crystal & system & method & TS distance between the B and Si atoms that become bonded [angstrom] & TS distance between the H and Si atoms that become bonded [angstrom] & transition-state interatomic distance of the B–H bond broken in the reaction [angstrom] & ν_i(TS), lower bound [cm-1] \\
\hline
clean Si(001)-2x1 & reaction BH3(g) → BH2* + H* (dissociative adsorption) at the two atoms of one dimer (bare Si and bare Si), 2.36 nm² surface cell & r2SCAN+rVV10 & 1.97 & 1.52 & 1.92 & 283 \\